| Formula | Space group | Functional | Remark | Energy of mixing from CdZn2Se3 and CdZn2S3 in the Cc structure [meV/atom] |
|---|---|---|---|---|
| CdZn₂Se₂S | #9 | MS-B86bl | doubtful: it includes the strain energy of another functional's geometry | 1.100 |